First-principles data

According to DFT (r2SCAN), ZrRu2B (space group Fm-3m, no. 225) has a formation energy of 0.02 eV/atom. At the DFT-PBE level, Cs2SrMgBi2 (space group Pccm, no. 49) shows a calculated band gap of 0.55 eV.